- a shorted capacitor of wurtzite Al0.67Sc0.33N (0001) between Ti-ended TiN(111) electrodes, 8 cation planes thick, ordered alloy with zigzag chains of the rarer cation, rock-salt TiN strained to fit the film, abrupt single-domain model, with 1/3 N removed and 1/3 O added for each outermost cation at its top interface: RPBE on r²SCAN+rVV10 geometries (remark: not checked against measurements; the electrode is strained by up to 5.6%; such voltages were far off in lab checks, mostly with the wrong sign) V<sub>bi</sub> at D = 0 (top electron barrier minus bottom) -0.54 V
- short-circuited W(110)/wurtzite Al<sub>0.67</sub>Sc<sub>0.33</sub>N(0001)/W(110) capacitor, 8 cation planes thick, ordered alloy with zigzag chains of the rarer cation, bcc W strained to fit the film, abrupt single-domain model, with 1 N added for each outermost cation at its top interface: RPBE on r²SCAN+rVV10 geometries (remark: not checked against measurements; an electrode reconstructed; such voltages were far off in lab checks, mostly with the wrong sign) V<sub>bi</sub> at D = 0 (top electron barrier minus bottom) 0.92 V
- a shorted capacitor of polar (Pca21) Hf0.5Zr0.5O2 (001) between Ti-ended TiN(111) electrodes, 8 cation planes thick, ordered alloy, rock-salt TiN strained to fit the film, abrupt single-domain model, polarization counted from cubic fluorite, with La in place of all the outermost cations and 1/2 O removed for each outermost cation at its top interface: PBEsol on r²SCAN+rVV10 geometries (remark: not checked against measurements; sensitive to spin; such voltages were far off in lab checks, mostly with the wrong sign) V<sub>bi</sub> at D = 0 (top electron barrier minus bottom) 0.84 V
- ferroelectric orthorhombic (Pca2_1) Hf<sub>0.5</sub>Zr<sub>0.5</sub>O<sub>2</sub>(111) sandwiched between short-circuited Rh(111) electrodes, 6 cation planes thick, ordered alloy, fcc Rh strained to fit the film, abrupt single-domain model, polarization counted from cubic fluorite, with 1/2 F added for each outermost cation at its top interface: r²SCAN+rVV10 (remark: not checked against measurements; rough, as the potential in the film isn't linear; such voltages were far off in lab checks, mostly with the wrong sign) V<sub>bi</sub> at D = 0 (top electron barrier minus bottom) 0.06 V